{"compound": "corundum (Al2O3)", "system": "H interstitial defect complexed with a F dopant on an O site, charge state 0", "method": "DFT-r2SCAN", "Bader charge of Al (one atom 4.7 Å from the defect's centre) [e]": 2.51}